When a S atom occupying an O lattice site (SO) in monoclinic HfO<sub>2</sub> (charge -1, spin 1/2, on the O site with 3 Hf at a mean 2.08 Å, about C1 symmetry, nucleus: Hf with 7 O at 2.05 to 2.24 Å, 3.49 Å from the atom with the most spin) is calculated with r2SCAN on HSE06 geometries (remark: hardly checked against measurements for such a metal; the orbital term is left out, and may be large; the isotropic part lacks core polarization), the A<sub>iso</sub>(¹⁷⁷Hf) is 3.75 MHz and the ¹⁷⁷Hf anisotropic hyperfine parameter b (A∥ = a + 2b) is -0.35 MHz.